Calculated properties

[r2SCAN meta-GGA] triclinic bismuth niobate: magnetic moment = 0.0 μB per atom
[GGA-PBEsol] CaCo2Si2 in No. 139: magnetic moment = 0.0 μB per atom
[r2SCAN meta-GGA] HNaPd3 in No. 221: magnetic moment = 0.0 μB per atom
[r2SCAN meta-GGA] AsMnRh in No. 189: magnetic moment = 0.0 μB per atom
[r2SCAN+rVV10] KNaAl2S4 in I-4: magnetic moment = 0.0 μB per atom
[r2SCAN meta-GGA] B2BeO6Th in No. 15: magnetic moment = 0.0 μB per atom
[r2SCAN+rVV10] Br4Li7N in No. 71: magnetic moment = 0.0 μB per atom
[r2SCAN meta-GGA] Nb2PH2 in P-3m1: magnetic moment = 0.0 μB per atom